Calculated properties

Within DD-r2SCANH, a neutral Te-on-Zn antisite in Cd3ZnSe2Te2 (space group Amm2) (32-atom cell) is found to have a calculated largest eigenvalue gap in the neighborhood of the Fermi level of 1.101 eV, a calculated gap between the highest occupied and lowest unoccupied levels of 1.101 eV, a total magnetic moment per cell of 2 Bohr magnetons and a maximum site-projected spin moment of 0.692 Bohr magnetons.
Within LDA, an As dopant on a S site in MgCu₂SiS₂Se₂ (space group C2) (on 1 of 8 sublattice sites) is found to have a calculated largest eigenvalue gap in the neighborhood of the Fermi level of 0.730 eV and a calculated gap between the highest occupied and lowest unoccupied levels of 0.000 eV.
Within LDA, a neutral Cd-on-Zn antisite (site 4 of 5) in CdZn5S2Se4 (space group P3m1) (36-atom cell) is found to have a calculated largest eigenvalue gap in the neighborhood of the Fermi level of 0.956 eV and a calculated gap between the highest occupied and lowest unoccupied levels of 0.956 eV.
CdZn₃Sn₂O₈ (space group R3̄m) was studied in HSE06, where its calculated largest eigenvalue gap in the neighborhood of the Fermi level equals 2.006 eV and its calculated gap between the highest occupied and lowest unoccupied levels equals 2.006 eV.